First-principles data

PbBr2 [Cmce, No. 64], ultrathin sheet, 2-layer slab / rev-vdW-DF2 / average nearest-neighbor distance: 3.052 Å / thickness between the outermost atoms: 9.945 Å / mean layer spacing: 6.533 Å
NaFeAs (100) [P4/nmm, No. 129], 9.8 Å thick / DFT-PBE (remark: doubtful) / average nearest-neighbor distance: 2.529 Å / film thickness measured between the outermost atomic centers: 8.741 Å / minimum nearest-neighbour distance: 2.285 Å
ordered Mg0.5Zn0.5O (11-20) [P3m1, No. 156], 6.5 Å thick / DFT-PBEsol / average nearest-neighbor distance: 1.905 Å / film thickness measured between the outermost atomic centers: 4.978 Å / minimum nearest-neighbour distance: 1.864 Å
ThPd (001) [Pnma, No. 62], 14.5 Å thick / DFT-r2SCAN / average nearest-neighbor distance: 2.921 Å / film thickness measured between the outermost atomic centers: 13.20 Å / minimum nearest-neighbour distance: 2.843 Å
K4HgP2 (11-20) [R-3m, No. 166], 5.6 Å thick / DFT-PBEsol / average nearest-neighbor distance: 2.830 Å / film thickness measured between the outermost atomic centers: 3.306 Å / minimum nearest-neighbour distance: 2.388 Å
Ta2Si (101) [I4/mcm, No. 140], 9.7 Å thick / DFT-PBEsol / average nearest-neighbor distance: 2.566 Å / film thickness measured between the outermost atomic centers: 8.167 Å / minimum nearest-neighbour distance: 2.512 Å
CoCu (11-20) [R-3m, No. 166], 5.0 Å thick / DFT-PBE / average nearest-neighbor distance: 2.403 Å / film thickness measured between the outermost atomic centers: 3.734 Å / minimum nearest-neighbour distance: 2.350 Å
IrCoAl2 [Fm-3m], (110) surface, 8.3 Å film / DFT-PBEsol / average nearest-neighbor distance: 2.481 Å / film thickness measured between the outermost atomic centers: 6.396 Å / minimum nearest-neighbour distance: 2.433 Å
Cu2Sb-type MnAlGe (100), 9.6 Å thick / DFT-PBEsol / average nearest-neighbor distance: 2.477 Å / film thickness measured between the outermost atomic centers: 8.021 Å / minimum nearest-neighbour distance: 2.435 Å
Sb4SeTe5 [C2/m], (010) surface, 4.2 Å film / DFT-PBE / average nearest-neighbor distance: 2.745 Å / film thickness measured between the outermost atomic centers: 4.410 Å / minimum nearest-neighbour distance: 2.647 Å
ferroelectric NaNO2 (100), 7.1 Å thick / DFT-PBEsol / average nearest-neighbor distance: 1.536 Å / film thickness measured between the outermost atomic centers: 5.452 Å / minimum nearest-neighbour distance: 1.258 Å
Ga2SeS [P3m1], sheet, 3 layers / PBE+D3(BJ) / average nearest-neighbor distance: 2.409 Å / thickness between the outermost atoms: 20.32 Å / mean layer spacing: 7.801 Å
PbSi9 (11-20) [R3m, No. 160], 7.9 Å thick / DFT-PBE / average nearest-neighbor distance: 2.378 Å / film thickness measured between the outermost atomic centers: 7.581 Å / minimum nearest-neighbour distance: 2.303 Å
half-Heusler LiInSn (110) [F-43m, No. 216], 9.4 Å thick / DFT-PBEsol / average nearest-neighbor distance: 2.865 Å / film thickness measured between the outermost atomic centers: 7.670 Å / minimum nearest-neighbour distance: 2.839 Å
Y2Sc3AlN6 [C2/m], (010) surface, 4.9 Å film / DFT-PBE / average nearest-neighbor distance: 2.169 Å / film thickness measured between the outermost atomic centers: 3.267 Å / minimum nearest-neighbour distance: 2.104 Å
FeRh2Sb [I4/mmm], (100) surface, 8.1 Å film / DFT-PBE / average nearest-neighbor distance: 2.642 Å / film thickness measured between the outermost atomic centers: 6.515 Å / minimum nearest-neighbour distance: 2.600 Å
Bi2Sb2Se3Te3 [C2/m, No. 12], ultrathin sheet, 2-layer slab / PBE+D3(BJ) / average nearest-neighbor distance: 2.898 Å / thickness between the outermost atoms: 17.00 Å / mean layer spacing: 9.745 Å
rutile TiO2 (100) [P42/mnm, No. 136], 9.2 Å thick / DFT-r2SCAN / average nearest-neighbor distance: 1.855 Å / film thickness measured between the outermost atomic centers: 8.809 Å / minimum nearest-neighbour distance: 1.835 Å
BaCO3 (001) [Pnma, No. 62], 8.9 Å thick / DFT (LDA) / average nearest-neighbor distance: 1.552 Å / film thickness measured between the outermost atomic centers: 7.231 Å / minimum nearest-neighbour distance: 1.273 Å
InGaO3 (0001) [R-3, No. 148], 4.7 Å thick / DFT-PBEsol / average nearest-neighbor distance: 1.995 Å / film thickness measured between the outermost atomic centers: 3.038 Å / minimum nearest-neighbour distance: 1.992 Å
marcasite-type CrSb2 (001), 7.8 Å thick / DFT-PBEsol (remark: not the ground state) / average nearest-neighbor distance: 2.639 Å / film thickness measured between the outermost atomic centers: 6.307 Å / minimum nearest-neighbour distance: 2.630 Å
InTaO2S2 [Cmmm], (100) surface, 13.5 Å film / DFT-PBE / average nearest-neighbor distance: 2.113 Å / film thickness measured between the outermost atomic centers: 13.27 Å / minimum nearest-neighbour distance: 1.840 Å
CaMnSn (100) [P4/nmm, No. 129], 11.1 Å thick / DFT-PBEsol (remark: not the ground state) / average nearest-neighbor distance: 2.809 Å / film thickness measured between the outermost atomic centers: 9.017 Å / minimum nearest-neighbour distance: 2.634 Å
Hf2TiSe3Te3 [Cm, No. 8], ultrathin sheet, 2-layer slab / PBE+D3(BJ) / average nearest-neighbor distance: 2.679 Å / thickness between the outermost atoms: 9.923 Å / mean layer spacing: 6.351 Å